Computed values

Q: What does PBEsol on HSE06 geometries give for cobalt substituting for magnesium in MgO (charge +2, spin 1/2, about D3d symmetry) (remark: a mean over unlike nuclei or directions; another electronic state than HSE06's)?
A: The combined contribution of all cobalt atoms to the net spin magnetisation is 0.81 electrons, the combined contribution of all magnesium atoms to the net spin magnetisation is 0.01 electrons and the combined contribution of all oxygen atoms to the net spin magnetisation is 0.18 electrons.

Task: estimate the DFT-HSE06 result for cobalt substituting for tin in rutile SnO2 (P42/mnm) (charge -1, spin 2, about D2h symmetry).
Answer: combined contribution of all cobalt atoms to the net spin magnetisation 3.25 electrons, combined contribution of all oxygen atoms to the net spin magnetisation 0.74 electrons and combined contribution of all tin atoms to the net spin magnetisation 0.01 electrons